{"formula": "SnGeTe2", "sg": "Cm", "xc": "r²SCAN", "ε_inf": 39.42}
{"formula": "hexagonal strontium nickelate", "xc": "r²SCAN", "formation energy from the elements [eV per atom]": -1.9}
{"formula": "sodium hexachlorohafnate (Na2HfCl6)", "sg": "No. 162", "xc": "r2SCAN+rVV10", "highest Γ-point phonon frequency without LO–TO splitting [cm^-1]": 321, "position of the strongest Raman peak between 120 and 400 cm⁻¹ [cm^-1]": 188, "Raman scattering efficiency of the strongest peak in the 120–400 cm⁻¹ range [10⁻⁹ per cm and steradian]": 95.4, "combined scattering efficiency of all Raman peaks from 120 to 400 cm⁻¹ (longitudinal optical phonons omitted) [10⁻⁹ per cm and steradian]": 251.7, "contribution of the strongest Raman mode between 120 and 400 cm⁻¹ to the total peak area above 50 cm⁻¹ (without longitudinal optical modes) [%]": 37}
{"formula": "Ag1 Cd1 P1 S4", "sg": "No. 82", "xc": "r2SCAN+rVV10", "calculated density [g/cm³]": 3.78, "signed distance to the hull of all other phases (positive above) [meV per atom]": 16, "crystal binding energy relative to isolated atoms [eV per atom]": 3.31}
{"formula": "Ca1 Li2 O7 Ta2", "sg": "No. 139", "xc": "HSE06", "formation energy from the elements [eV per atom]": -2.9}
{"formula": "SrTa2O2Cl8", "sg": "P4/nnc", "xc": "HSE06", "theoretical band gap [eV]": 4.1}
{"formula": "mercury(II) metavanadate (HgV2O6)", "sg": "No. 12", "xc": "r2SCAN, of the electrons alone, at long wavelengths", "refractive index n": 2.233, "Δn": 0.235}
{"formula": "Mg1 Na2 Sn1 Te4", "sg": "No. 121", "xc": "an optimally tuned hybrid (PBE-based)", "tuned fraction of short-range exact exchange [%]": 33.3, "spread Ω of the Wannier function used in the optimal tuning [Å²]": 2.97}
{"formula": "B1 F6 Lu1", "sg": "No. 115", "xc": "r²SCAN", "remark": "without LO-TO splitting", "maximum zone-center phonon frequency (no LO-TO splitting) [cm^-1]": 1208}
{"formula": "Br2 O1 Si2", "sg": "No. 12", "xc": "HSE06", "theoretical smallest direct gap [eV]": 1.65}
{"formula": "B1 Hg1 O3 Zn1", "sg": "No. 8", "xc": "r2SCAN+rVV10", "magnetic moment per atom [μB per atom]": 0.0}
{"formula": "Ba2 I6 Sr1", "sg": "No. 71", "xc": "r2SCAN+rVV10", "calculated density [g/cm³]": 4.58, "signed distance to the hull of all other phases (positive above) [meV per atom]": 45, "crystal binding energy relative to isolated atoms [eV per atom]": 3.68}